Calculated properties

| crystal | symmetry | system | theory | net magnetic moment μ [μ_B/atom] |
|---|---|---|---|---|
| CrAs2 | Cmc21 | (010) surface, 5.7 Å film | r²SCAN | 1.00 |